With GGA-PBEsol, we obtain for the band of the C-H stretch of CH bonded to two C (5 modes per cell) at the reacting site after the step O-H* + SiPh(OMe)3 → O-SiPh(OMe)2* + MeOH on amorphous SiO₂ with a surface OH density of 4.1 nm⁻² (cell area 1.5 nm²) (remark: such values missed their lab check in r2SCAN+rVV10; one small patch, and a learned potential made the glass; the product may have lower forms) a harmonic wavenumber (intensity-weighted mean) of 3091 cm-1. With GGA-PBEsol, we obtain for the band of the Si-Si stretch of SiH2 bonded to two Si (mixed with the Si-Si stretch of SiH3 bonded to Si; motion of the slab's own bonds; one mode per cell) at the reacting site after the step Si2H6(g) → Si2H5* + H* (at an adatom and the nearest rest atom (bare Si and bare Si)) on clean Si(111)-2×2 with adatoms (cell area 1.5 nm²) (remark: the product may have lower forms) a harmonic wavenumber of 457 cm-1.